gas-phase protolysis Al(CH3CH(CH3)O)(CH3)2 + HCOOH → Al(CH3CH(CH3)O)(HCOO)(CH3) + CH4
functional: transition-state theory with Eckart tunneling on ωB97M-V//ωB97X-D3(BJ)
remark: this method missed its lab check on rates; overstated, as the saddle lies below the reactants
log10(k∞/k_coll) at 100 °C: 0.0
log10(k∞/k_coll) at 200 °C: -0.4
log10(k∞/k_coll) at 300 °C: -1.3
log10(k∞/k_coll) at 400 °C: -2.1

a-SiO₂ with an OH site density of 4.1 sites/nm², reaction [C4H10O3P]* + Mo(PhEt)2 → [C4H10O3P]Mo(PhEt)* + PhEt (Mo(PhEt)2 = bis(ethylbenzene)molybdenum) at a full inhibitor layer of butylphosphonic acid (bound by BuPO3H2 + OH* → PC4H10O3* + H2O; 3.4 per nm²), less one molecule per cell,, lateral cell area 1.45 nm², under 10 Pa of gas
functional: transition-state theory on optB88-vdW//r²SCAN+rVV10
remark: not checked against measurements; no saddle was found; one patch of a glass that a learned potential made; the products lie above the transition state; the slab has a lower form; with estimated vibrations
log10 of the reaction probability at 250 °C: -24.0